Simulation summary

Crystal  Case  Functional  Remark  Result
elementary step CH₂N* + * → CH₂* + N* on Mo₅Si₃(110) with Si termination  -  r²SCAN+rVV10//rev-vdW-DF2  not checked against measurements  reaction energy (each species adsorbed separately) -0.26 eV
gas-phase reaction Si(CH3)3(OCH3) + Si(NH2)(OSiH3)3 → Si(CH3)3(NHSi(OSiH3)3) + CH3OH  second reactant: a molecular model of an amino group on oxide; surface modeled: silicon oxynitride  ωB97X-D3(BJ)  -  Si-N distance (new bond in the first product) 1.75 Å; Si-N Mayer bond order (new bond in the first product) 1.01; Hirshfeld charge on the Si at the reaction site in the first product 0.43 e; H-O distance (new bond in the second product) 0.96 Å; H-O Mayer bond order (new bond in the second product) 0.98
gas-phase dissociation TiF4(NCMe)⁻ (in loosely held pieces) → TiF4⁻ + MeCN  NCMe: acetonitrile  ωB97M-V//ωB97X-D3(BJ)  not checked against measurements  dissociation energy at 0 K 0.51 eV
reaction Rh(chd)* + O* → Rh(cyclo[CH2CHCHCHCHCH])* + OH* on Rh(211)  chd: 1,3-cyclohexadiene  rev-vdW-DF2  this method missed its lab check  activation barrier from the separately adsorbed reactants 1.28 eV
S adatom on freestanding monolayer 1T-HfS₂  -  dielectric-dependent range-separated hybrid r²SCAN  such values missed their lab check  transition level above valence band (+2/0) 0.58 eV; transition level below conduction band (+2/0) 2.47 eV; transition level relative to the vacuum level (+2/0) -6.91 eV; transition level above valence band (0/-2) 2.52 eV; transition level below conduction band (0/-2) 0.53 eV; transition level relative to the vacuum level (0/-2) -4.97 eV
H loss from cyclic CH(SiH₂)CHCHCHCH* to cyclic CH(SiH)CHCHCHCH* and adsorbed H on Si-terminated CoSi₂(111)  -  harmonic transition-state theory on RPBE//rev-vdW-DF2  -  log10 of the forward rate constant in s⁻¹ (200 °C) 13.0; log10 of the forward rate constant in s⁻¹ (300 °C) 13.1; log10 of the forward rate constant in s⁻¹ (400 °C) 13.1; log10 of the backward rate constant in s⁻¹ (300 °C, per site at unit coverages) 6.4
imidazole adsorbed on bare monoclinic WO3(001)  coverage 0.92 per nm², intact  RPBE-D3//r²SCAN+rVV10  -  adsorption energy (negative if bound) -1.24 eV
Cu2O(100) with 5.6 bridging OH per nm² (a model of copper's native oxide)  reaction Ru(EtCp)2 → C14H17Ru* + H* (by C-H scission, and then H2O leaves to the gas; Ru(EtCp)2 = bis(ethylcyclopentadienyl)ruthenium) at a full inhibitor layer of acetic acid (bound by AcOH + OH* → C2H3O2* + H2O; 5.6 per nm²), less one molecule per cell,, 1.43 nm² cell, gas at 10 Pa  transition-state theory on rev-vdW-DF2//r²SCAN+rVV10  not checked against measurements; with estimated vibrations  log10 of the net rate per site in s⁻¹, ignoring competing reactions (150 °C) -17.8; log10 of the net rate per site in s⁻¹, ignoring competing reactions (250 °C) -14.3; log10 of the net rate per site in s⁻¹, ignoring competing reactions (350 °C) -12.1